Calculated properties

barium zirconium tin oxide Ba3Zr2SnO9 [P4/mmm] by DFT (PBEsol) → effective mass of electrons 0.44 m_e
Cd2MgSe3 [P3m1] by DFT (PBE) → effective mass of electrons 0.11 m_e